Calculated properties

r²SCAN+rVV10 predicts that (0001)-oriented wurtzite Al0.67Sc0.33N between shorted (111)-oriented platinum electrodes (8 cation planes thick, ordered alloy with zigzag chains of the rarer cation, fcc Pt strained to fit the film, single domain, with 1/3 F added for each outermost cation at its top interface, polarized toward the top interface, at the interface that the polarization points away from) (remark: not checked against measurements) has an interfacial Al–Pt contact density (Al in the film, Pt in the electrode) of 21.7 per nm², a min. contact length (film Al to electrode Pt) of 3.00 Å and an average contact length d_avg from aluminum in the film to platinum in the electrode of 3.04 Å.